We ran PET-OMat-S (machine-learned potential) on ThB12 (thorium dodecaboride) (space group Fm-3m) and found that its volume is 8 Å³ per atom.
When Al at the Co position (Al_{Co}) (site 1 of 2) in Co3MgO4 (space group P2/m) (site fraction 1/12) is calculated with PBEsol, the density of states within about 0.4 eV of the Fermi level is 0.674 states/eV per atom, the spin polarisation near the Fermi level is -6.33 %, the net spin moment of the cell is 2.51 μB and the largest spin moment on one atom is 2.317 μB.
We ran LDA on a neutral Si antisite on the Ge site (Si_{Ge}) (next to 1 Pb and 3 Si) in PbSiGe2 (space group P3m1) (simulation box of 32 atoms) and found that its density of states within about 0.4 eV of the Fermi level is 0.148 states/eV per atom.
We ran PBE on ordered Mg0.5Hg0.5S (space group R3m) and found that its lattice constant a is 4.146 Å, its lattice constant c is 20.10 Å, its density is 4.812 g/cm³, its mean distance to the nearest neighbour is 2.501 Å and its shortest distance between two atoms is 2.468 Å.